Computed values

We ran r²SCAN+rVV10 on the etch step (*O)2SiF2 + CF2(g) → (*O)SiF2-CF2-*O (CF2 inserting into the Si-O back bond) on α-quartz SiO2(0001) with 9.7 geminal silanols per nm² (1.44 nm² cell) (remark: charges from the smooth valence density) and found that its total Bader charge of the gas-derived atoms at the transition state is -0.18 e and its overall Bader (AIM) charge on the atoms of gas-phase origin with the products adsorbed on the surface is -0.13 e.